formula & symmetry & theory & ΔH_mix relative to AlN (F4̄3m) and GaN (F4̄3m) [meV atom⁻¹] \\
\hline
ordered Al₀.₇₅Ga₀.₂₅N & P4̄3m & DFT-PBE & 2.029 \\